CsKPO3F (Pnma) | DFT (PBEsol) | E_mix (ref. K₂PO₃F and Cs₂PO₃F, both Pnma) 5.095 meV/atom